{"formula": "KRhSe2", "sg": "#166", "xc": "HSE06", "cell volume per atom [Å³ per atom]": 22.8}
{"formula": "CrRhO3", "sg": "#161", "xc": "HSE06", "cell volume per atom [Å³ per atom]": 10.0}
{"formula": "Mg4TiNbRh4", "sg": "#65", "xc": "r2SCAN", "shear modulus G [GPa]": 57, "Young modulus [GPa]": 143}
{"formula": "HgGaO2", "sg": "C2/m", "xc": "r2SCANh", "cell volume per atom [Å³ per atom]": 13.5}
{"formula": "Sr2Pt5B2", "sg": "#123", "xc": "LDA", "bulk elastic modulus [GPa]": 84}
{"formula": "GaCrO3", "sg": "#12", "case": "(40-1)-oriented surface", "xc": "r2SCAN", "surface energy per unit area [J m⁻²]": 1.19}
{"formula": "CuZnTaTe4", "sg": "I222", "xc": "r2SCAN+rVV10", "density [g/cm^3]": 6.46, "ΔE vs. competing phases [meV per atom]": 80, "energy of cohesion [eV per atom]": 3.77}
{"formula": "OsBeSi", "sg": "#43", "xc": "r2SCAN", "cell volume per atom [Å³ per atom]": 11.3}
{"formula": "Mg4Ir7Ge6", "sg": "#229", "case": "face: (1 0 0)", "xc": "r2SCAN", "mean specific surface energy of the Wulff polyhedron [J m⁻²]": 1.58, "degree of flatness of the equilibrium particle shape": 1, "elongation ratio of the Wulff shape": 1, "sphericity Ψ of the equilibrium particle shape": 0.97, "formation energy of a 5-nanometer particle [eV per atom]": -0.290, "contribution of {100} to the surface area of the equilibrium crystal shape (ECS) [%]": 2}
{"formula": "Ti2PbO", "sg": "#63", "xc": "r2SCAN", "cell volume per atom [Å³ per atom]": 17.0}
{"formula": "ZnCo2S4", "sg": "#227", "xc": "HSE06", "calculated minimum vertical gap between the valence and conduction bands [eV]": 2.49}
{"formula": "zinc hydroxyfluoride", "sg": "#62", "xc": "HSE06", "net spin moment [μB per atom]": 0.00}
{"formula": "SnSiSeS", "sg": "#11", "xc": "r2SCAN+rVV10", "cell volume per atom [Å³ per atom]": 23.7}
{"formula": "Zn3Mn2Ta6O20", "sg": "P1", "xc": "r2SCAN+U", "cell volume per atom [Å³ per atom]": 11.9}
{"formula": "Ba2Sr3V3O13", "sg": "#176", "xc": "r2SCAN+U", "shear modulus G [GPa]": 33, "Young modulus [GPa]": 86}
{"formula": "KBa14GdSc16O40", "sg": "Pm", "xc": "r2SCAN", "remark": "the magnetic order is undecided", "net spin moment [μB per atom]": 0.10}
{"formula": "TiWC2", "sg": "R3m", "case": "species: O2", "xc": "r2SCAN", "energy liberated on incorporation of O2 [eV per molecule]": 7.90, "O2 uptake by weight in the first reaction step [%]": 4.2}
{"formula": "NaSr4Ca10B5N15", "sg": "#83", "xc": "r2SCAN", "calculated band gap E_g [eV]": 0.00}
{"formula": "Ba3AlO3NHF", "sg": "#19", "xc": "G₀W₀@r2SCAN", "calculated fundamental band gap from G₀W₀ [eV]": 5.79}
{"formula": "Nb4CoGa", "sg": "#125", "xc": "r2SCAN", "cell volume per atom [Å³ per atom]": 16.4}
{"formula": "TlMn3Al7SnTe16", "sg": "P1", "xc": "HSE06", "maximum local moment m_max [μB]": 4.53, "spontaneous magnetization [T]": 0.16}
{"formula": "La2AcAl2N3", "sg": "#139", "xc": "r2SCAN", "cell volume per atom [Å³ per atom]": 19.0}
{"formula": "AgGaSi3H2Cl3", "sg": "P-1", "xc": "HSE06 with spin-orbit coupling where it matters, averaged at 300 K, over all directions", "HSE06 mean hole effective mass m_h* [mₑ]": 0.53}
{"formula": "BiBS3", "sg": "#148", "xc": "HSE06+D3", "formation energy per atom [eV per atom]": -0.32}
{"formula": "T′-neodymium cuprate", "xc": "HSE06", "remark": "4f levels left out", "calculated minimum vertical gap between the valence and conduction bands [eV]": 2.81}
{"formula": "PbGe12Si11O48", "sg": "#1", "case": "(-111)-oriented surface", "xc": "r2SCAN", "remark": "may be polar", "surface energy per unit area [J m⁻²]": 1.35}
{"formula": "NaW3CN3", "sg": "P-3m1", "xc": "r2SCAN", "shear modulus G [GPa]": 172, "Young modulus [GPa]": 420}
{"formula": "Lu15In4ZrN20", "sg": "R3m", "case": "(01-15) surface", "xc": "r2SCAN", "surface energy per unit area [J m⁻²]": 1.25}
{"formula": "Li2Si2O3Se2", "sg": "#3", "xc": "r2SCAN", "shear modulus G [GPa]": 18, "Young modulus [GPa]": 45}
{"formula": "beta-Ta", "sg": "P42/mnm", "case": "(221) surface", "xc": "r2SCAN", "surface energy per unit area [J m⁻²]": 2.85, "experiment": "Ta (bcc, Im-3m): mean surface energy 2.8 J/m²"}
{"formula": "Ba3AgPb3", "sg": "#12", "case": "(10-1)-oriented surface", "xc": "r2SCAN", "surface energy per unit area [J m⁻²]": 0.48}
{"formula": "BiFe(BO3)2", "sg": "#148", "xc": "HSE06", "calculated band gap E_g [eV]": 3.18}